## Hf7Zr3 [Immm], (100) surface, 9.6 Å film
r2SCAN results
γ_surf: 1.77 J m⁻²